Computed values

* Na2LiSi2B6 [P-3m1]: r2SCAN meta-GGA bulk modulus 70 GPa
* Sr3SnS4 [Pmmm]: r2SCAN+rVV10 bulk modulus 56 GPa